crystal & space group & case & method & result \\
\hline
hexagonal cadmium sulphide & - & shear strain of +4.5% between the [0001] and [1-100] directions & Stillinger-Weber (force field) & energy relative to the unstrained structure 6.114 meV/atom; shear component of the stress tensor 1.752 GPa \\
ordered CdSe$_{0.75}$Te$_{0.25}$ & P3m1 & -2.4% isotropic strain within the (0001) plane & LDA & energy relative to the unstrained structure 9.022 meV/atom; average in-plane stress (tensile positive) -2.078 GPa \\